Simulation summary

PCl₃ on clean CoSi₂(111) with a Si-Co-Si trilayer termination, coverage 0.91 per nm², intact | rev-vdW-DF2 (remark: not checked against measurements; at best metastable, as a reacted form is lower in r2SCAN+rVV10) | adsorbate binding energy E_b (more negative = stronger binding): -1.41 eV
the gas-phase dissociative electron attachment e⁻ + SnCp(OH) → SnCp⁻ (rearranged) + OH | PBE0-D3(BJ)//ωB97X-D3(BJ) (remark: not checked against measurements) | minimum energy thermochemically required for the reaction at 0 K: 3.03 eV
α-quartz SiO2 [P3221], Au on Si's site, charge +1, spin 1, about C1 symmetry, nucleus: O with 2 Si at 1.60 to 1.63 Å, 4.17 Å from the atom with the most spin | r2SCAN on HSE06 geometries | ¹⁷O quadrupole coupling constant: -4.44 MHz | N↑ − N↓ in the atom's Voronoi cell: 0.055 electrons
second transition state in the aqueous cleavage of the Si-O bond of Si(OSiH3)(OH)2-OSiH3 (a cluster model of SiO2) by OH⁻ with N(CH3)4⁺, 3 further explicit waters, etchant at 1 mol/L, its parts already together, associative path; at this point: Si-O breaks | ωB97M-V/SMD//B3LYP-D4 | Si(central)–O(leaving) Wiberg index: 0.23 | charge of the central Si in Knizia's intrinsic atomic orbital scheme: 1.88 e | leaving O atom charge (IAO): -1.02 e
one Ag atom on free-standing monolayer h-BN with a single B vacancy whose 3 rim atoms are replaced by O | rev-vdW-DF2 on r2SCAN+rVV10 geometries (remark: the same calculation in r2SCAN+rVV10 missed its lab check) | binding strength at the deepest site, measured from the isolated atom (positive if bound): 0.20 eV | energy of the transition state for crossing the sheet, with the free atom as zero: 3.43 eV | energy relative to an adatom on the pristine sheet at its deepest site: -0.02 eV | energy of the penetration transition state referenced to the adatom on the pristine sheet: 3.60 eV
the aqueous equilibrium [Mg(H2O)6]²⁺ + Cl⁻ ⇌ [MgCl(H2O)5]⁺ + H2O | PBE0-D3(BJ)/SMD//B3LYP-D4 with 12 explicit outer waters (remark: the same calculation in ωB97M-V/SMD missed its lab check; the method's mean absolute error on like measurements is 2.2 log units) | log10 of the stability constant at 25 °C: -2.2
Mg-doped rutile TiO₂ with 1 Mg replacing Ti and 1 O vacancy per 8 formula units, lowest arrangement found, (101) film clamped to the lattice of MoO2, space group P1, the ideal rutile cell's axes | DFT (LDA) (remark: not checked against measurements; for one orientation of the dopants) | lattice parameter along the a axis: 4.578 Å | cell parameter along the b axis: 4.815 Å | c-axis lattice constant: 2.920 Å | V/f.u.: 32.12 Å^3 | maximum absolute deviation of the lattice angles α, β, γ from 90°: 2.7 °
hafnium disilicide [Cmcm], hafnium-on-silicon antisite defect (Hf_Si), site of multiplicity 4 and symmetry m2m, lowest such form found | PBEsol + dilute-defect thermodynamics (remark: not checked against measurements) | effective formation energy at 300 °C in the stoichiometric crystal: 3.30 eV | apparent defect formation energy at 300 °C, 0.2 at.% excess Hf: 0.82 eV | apparent defect formation energy at 300 °C, 0.2 at.% excess Si: 4.54 eV